r2SCAN+rVV10 gives K4Ac3NpS8 [R-3m] a magnetisation of 0.098 T.